First-principles data

Within r2SCAN+rVV10, the reaction Si-N + H2 → Si-H + H-N of one molecule with one Si-N bond in hydrogenated amorphous silicon carbonitride (a-SiCN:H, 39 at.% H, Si36N22C28H54 cell) (at one 1.79 Å bond picked for a low transition state, with the attacked Si bonded to 1 N and 3 C, and the leaving N to 3 Si at angles of 106° and 115° to the bond) (remark: not checked against measurements; the glass is a bond-switching model) is found to have an energy of the pre-reaction complex relative to the gas-phase molecule and the bare glass of -0.10 eV.
An O atom (bonded to 1 Ga and 3 Zn; 2.74 Å from the defect) at an O vacancy holding one H (charge -1; as H on metal; the missing O was bonded to 1 Ga and 2 Zn; nearest metals Ga at 1.5 Å, Zn at 1.7 Å, Zn at 1.8 Å, Zn at 2.7 Å and Ga at 3.3 Å) in a-InGaZnO (In:Ga:Zn = 1:3:6) was studied in HSE06 on r2SCAN geometries (remark: such values missed their lab check; a learned potential made the glass; metals trap two of the electrons, and in HSE06 such forms are almost never as stable as charge +1), where its ¹⁷O C_Q equals 2.33 MHz.
Within r2SCAN+rVV10, carbon (P63/mmc) (graphitic structure, in tension along [2-1-10], other stresses relaxed) is found to have a stored elastic energy at 1% elongation of 2.8 meV per atom, a stored elastic energy at 2.5% elongation of 17.4 meV per atom, a stored elastic energy at 5% elongation of 66.8 meV per atom, a stored elastic energy at 7.5% elongation of 143.2 meV per atom, a stored elastic energy at 10% elongation of 242.5 meV per atom and a stored elastic energy at 12.5% elongation of 360.5 meV per atom.
Within r2SCAN+rVV10, a free-standing (101) film of 8 cation layers cut from polar orthorhombic (Pca21) HfO2 (polar axis c, with 3 HCl taken up on each face per 36 Å² cell, faces named by its polarization as cut) (remark: not checked against measurements; the film left that phase as it relaxed, and what it became depends on the search) is found to have a Δd_7,8/d_bulk (cation layers counted from the positive-polarization face) of 6.7 %.
An O atom (bonded to 3 Ga at 1.87 to 2.00 Å) in amorphous Ga2O3 (defect-free, quenched sample 1) was studied in r2SCAN with semicore states (remark: such values missed their lab check; a learned potential made the glass), where its ¹⁷O C_Q equals 4.50 MHz.
the gas-phase ion-pair formation e⁻ + Zn(iPr)2 → Zn(iPr)⁻ + iPr⁺ + e⁻ was studied in CCSD(T)//ωB97X-D3(BJ) (remark: not checked against measurements), where its reaction threshold energy from thermochemistry at 0 K equals 9.27 eV.
The reaction O-AlMe2* + H2O + H2O → O-AlMe(OH)* + CH4 + H2O (co-reactant's ligand exchange; following O-H* + AlMe3 → O-AlMe2* + CH4; the grafted Al is bonded to one O and one OH of the surface) on α-cristobalite SiO2(101) surface with a single-silanol density of 4.9 nm⁻² (1.63 nm² cell) was studied in ωB97M-V//r2SCAN+rVV10 with a CCSD(T) cluster correction (remark: r2SCAN+rVV10 missed its lab check on barriers; other bonds change too), where its Ea from the adsorbed state equals 0.77 eV.
the loss of one H atom from adsorbed CHCHCHCHCCHC to the Ni(111) surface, leaving CCHCHCHCCHC* and H* was studied in RPBE//rev-vdW-DF2 (remark: not checked against measurements), where its reaction energy relative to isolated adsorbed species, without coadsorbate interactions equals -0.09 eV.
Within r2SCAN+rVV10, a surface Ru atom (bonded to 9 Ru, and to Cl of the adsorbate; 1.2 Å below the adsorbate-free surface's top heavy atom; one of 4 alike) beside reacted Si2Cl6 (split into Cl4Si2 (on O and Ru) and 2 × Cl (on Ru)) on (0001) face of ruthenium with 25% of its hcp hollows filled by oxygen in a 2×2 superstructure (coverage 0.99 per nm²) (remark: other products may be lower) is found to have a shortest Ru-Ru bond distance of 2.58 angstrom, a length of the longest ruthenium–ruthenium bond of 2.72 angstrom and a Ru–Cl(ads) bond length of 2.53 angstrom.
the gas-phase reaction SiH3(OtBu) → SiH2 + tBuOH was studied in ωB97M-V//PBE0-D3(BJ) (remark: not checked against measurements), where its one-step enthalpic barrier at 298 K equals 312.4 kJ mol⁻¹, its single-step Gibbs free energy barrier at 298 K and 1 bar equals 312 kJ mol⁻¹, its single-step Gibbs free energy barrier at 500 K and 1 bar equals 312 kJ mol⁻¹ and its single-step Gibbs free energy barrier at 700 K and 1 bar equals 311 kJ mol⁻¹.
A free-standing 0.65 nm diameter [10-10] nanowire of WC (P-6m2) (16 atoms per repeat, as W8C8) was studied in r2SCAN (remark: magnetic here, unlike the bulk, perhaps spuriously), where its mean bond-length relaxation (d_relaxed − d_ideal)/d_ideal from the ideal cut equals -3.8 % and its largest center-to-center distance between atoms across the nanowire equals 5.6 angstrom.
The reaction Cl* + H* → HCl(g) (recombinative desorption) at an adatom and the nearest rest atom (N-H and Al-Cl) on otherwise H-terminated AlN(0001)-(2×2) with N adatoms (1.00 nm² cell) was studied in r2SCAN+rVV10 (remark: not checked against measurements), where its E_rxn to fully separated products equals 4.96 eV.
Within ωB97X-D3(BJ), gaseous BF2I⁻ (doublet, anion of: difluoroiodoborane) is found to have a distance from central B to ligand F of 1.371 angstrom, an interatomic distance d(B-I) of 2.433 angstrom, a F–B–F valence angle of 112 °, a smallest F–B–I bond angle of 108 ° and a widest F–B–I angle of 109 °.
Within ωB97M(2)//PBE0-D3(BJ), the gas-phase reaction VO(OiPr)3 + H2O → VO(OH)(OiPr)2 + iPrOH (remark: not checked against measurements; the barrier from the reactants' complex may be much higher) is found to have a one-step barrier height in enthalpy at 298 K with respect to the free reactants of 40.7 kJ mol⁻¹.
gaseous MoCpH2⁻ (quintet, anion of: (cyclopentadienyl)dihydridomolybdenum) was studied in PBE0-D3(BJ)//ωB97X-D3(BJ) (remark: the singlet is spin-contaminated, so the true gap may differ much), where its electronic energy of the singlet state with respect to the quintet state equals 0.41 eV.
the reaction TiCpCl3* + Al(CH3)3* → Al(CH3)3Cl* + TiCpCl2* on Al-terminated γ-TiAl(110) was studied in rev-vdW-DF2 (remark: this method puts whole depositions too far uphill), where its reaction energy relative to isolated adsorbed species, without coadsorbate interactions equals -0.64 eV.
Within HSE06 (partly with r2SCAN force constants) + T-matrix and Boltzmann transport, H substituting for N (H_N) in β-silicon nitride (2c (on the threefold axis) N site, neutral, H relaxed off the site, averaged over directions) (remark: the same calculation in r2SCAN missed its lab check; this method makes the pure crystal's conductivity far too high; a defect's relative effect may be much too large; rough, as an atom is too loosely held to be harmonic) is found to have a defect concentration at which κ_latt(300 K) is 10% below its defect-free value of 4.2e+18 per cm³ and a defect concentration at which κ_latt(300 K) is 50% below its defect-free value of 5.5e+19 per cm³.
An In atom (bonded to 6 O; 2.91 Å from the defect) at interstitial H (charge +1; as a hydroxyl; nearest metals In at 2.7 Å, Ga at 2.9 Å, In at 2.9 Å, Ga at 3.2 Å and Ga at 3.3 Å) in a-InGaZnO (In:Ga:Zn = 1:2:1) was studied in HSE06 on r2SCAN geometries (remark: such values missed their lab check, which had only other elements; a learned potential made the glass; includes a lasting rearrangement of the glass), where its ¹¹⁵In quadrupolar coupling constant C_Q equals -157 MHz.
Within HSE06 (partly with r2SCAN force constants) + T-matrix and Boltzmann transport, a substitutional Au atom (Au_Si) in silicon (charge -1, no free-carrier scattering, 1e20 defects/cm³) (remark: the same calculation in r2SCAN missed its lab check on dopants that give free carriers; rough, as its electronic state depends on the k-points; the force constants are rough) is found to have a mean rate of pure mass-difference scattering of phonons by defects at 1 THz of 1.3 ns⁻¹, a mean rate of pure mass-difference scattering of phonons by defects at 1.5 THz of 12 ns⁻¹, a mean rate of pure mass-difference scattering of phonons by defects at 2 THz of 140 ns⁻¹, a mean rate of pure mass-difference scattering of phonons by defects at 3 THz of 150 ns⁻¹, a mean rate of pure mass-difference scattering of phonons by defects at 4 THz of 76 ns⁻¹ and a mean rate of pure mass-difference scattering of phonons by defects at 6 THz of 74 ns⁻¹.
Within RPBE//rev-vdW-DF2, the reaction Mo((CH3)3CN)2(N(CH3)2)2* + H* → Mo((CH3)3CN)2(N(CH3)2)* + HN(CH3)2* on Mo(110) precovered with 4.6 H per nm² (1.75 nm² cell) (remark: the barrier may be too low, as DFT didn't follow the whole path; DFT didn't follow the whole path) is found to have a barrier height from the separately adsorbed reactants of 1.44 eV.
An O atom (bonded to 2 Ga and 1 Zn; 3.13 Å from the defect) at an O vacancy (charge +2; the missing O was bonded to 1 Ga and 3 Zn; nearest metals Zn at 2.0 Å, Zn at 2.3 Å, Zn at 2.5 Å, Ga at 3.2 Å and Ga at 3.2 Å) in amorphous oxide of Ga and Zn in the atomic ratio 1:1 was studied in HSE06 on r2SCAN geometries (remark: such values missed their lab check; a learned potential made the glass; includes a lasting rearrangement of the glass), where its ¹⁷O C_Q equals 5.21 MHz.
Within HSE06, Pb substituting for Mg (Pb_Mg) in magnesium oxide is found to have a Pb–O nearest-neighbour bond length for charge +2 of 2.12 angstrom, an off-center displacement of Pb (charge state +2) of 0.01 angstrom, a Pb–O nearest-neighbour bond length for charge +1 of 2.23 angstrom, an off-center displacement of Pb (charge state +1) of 0.00 angstrom, a Pb–O nearest-neighbour bond length for charge 0 of 2.32 angstrom and an off-center displacement of Pb (charge state 0) of 0.00 angstrom.
Within HSE06, interstitial W (W_i) in HZO (P-1) (an ordered alloy) (remark: a lower state may be missing; spin-orbit coupling matters here, and is left out; less sure for a partly filled d or f shell; an unsure finite-size correction; the host's gap may be too narrow; this method missed its lab check) is found to have a (+5/+6) level relative to the valence band maximum of 1.05 eV and a (+5/+6) level's depth below the conduction band minimum of 4.39 eV.
CF precursor or reactant on a fluorinated α-Al2O3(0001) surface with 15.3 bridging fluorine atoms per nm² (coverage 0.73 per nm², reacted: CF2 (with F from the surface, on Al)) was studied in r2SCAN+rVV10 (remark: not checked against measurements; other products may be lower), where its reaction energy for chemisorption from the gas, with reaction at the surface (negative = exothermic) equals -0.24 eV.